Formula & System & Functional & Remark & Transition level above valence band of amorphous In2O3 (+6/+5) [eV] & Transition level above valence band of amorphous In2O3 (+5/0) [eV] \\
\hline
near-interface O vacancy with added NH, for a-HfO2 on a-In2O3 & 1.0 Å into the a-HfO2 from interface 1 & HISS & one site in one model; the passivant doesn't stay bonded at the defect; the defect moves or rebonds away from this site; a nearby site is lower; a lower state of another sort isn't counted; includes a wider rearrangement of the stack; its depth differs with its charge; the same calculation in HSE06 missed its lab check & 1.54 & 2.18 \\